DD-PBE0 on HSE06 geometries run on monoclinic gallium(III) oxide, Li–H defect pair (Li_Ga–H_i), charge 0, spin 1/2, on the Ga site with 4 O at a mean 1.84 Å, about C1 symmetry, nucleus: Ga with 4 O at 1.83 to 1.86 Å, 3.28 Å from the atom with the most spin (remark: the isotropic part lacks core polarization) finished: gallium-69 contact hyperfine constant = -16.2 MHz, Ga-69 dipolar hyperfine constant A_dip (A∥ = A_iso + 2A_dip) = 0.53 MHz
HSE run on zinc-blende GaAs (space group F-43m), W on Ga's site, charge +1, spin 1, about Td symmetry, nucleus: Ga with 4 As at 2.45 to 2.49 Å, 4.04 Å from the atom with the most spin, mean of 12 alike (remark: the isotropic part lacks core polarization) finished: gallium-69 contact hyperfine constant = 52.7 MHz, Ga-69 dipolar hyperfine constant A_dip (A∥ = A_iso + 2A_dip) = 3.01 MHz
HSE run on wurtzite GaN (space group P63mc), Ir on Ga's site, charge -1, spin 3/2, about C3v symmetry, nucleus: Ga with 4 N at 1.90 to 1.96 Å, 3.19 Å from the atom with the most spin, mean of 6 alike (remark: the isotropic part lacks core polarization) finished: gallium-69 contact hyperfine constant = -1.72 MHz, Ga-69 dipolar hyperfine constant A_dip (A∥ = A_iso + 2A_dip) = 0.64 MHz